DFT results

With HSE06 ΔSCF on r2SCAN geometries, we obtain for a vacant boron site (Va_B) in zinc-blende BN (charge -3, atom: B with 4 N at 1.46 to 1.62 Å, 2.5 Å from the defect) (remark: such values missed their lab check, which had only other elements) a core-level B 1s binding-energy shift (relative to the perfect crystal) of -2.31 eV. Calculations on one impact of a neutral 8 eV He atom on bare W(100) (incident along the normal, on a line that passes 1.19 Å from W at the top and 1.11 Å from W 1.5 Å below the top, slab at 0 K) with r2SCAN molecular dynamics (remark: one trajectory, not a mean) yield a kinetic energy of the atoms that stay (at the run's end, after 127 fs) of 0.18 eV, a gain in potential energy (at the run's end, after 127 fs) of 0.24 eV and an energy carried off by the damping that stands for the surrounding solid (at the run's end, after 127 fs) of 0.05 eV.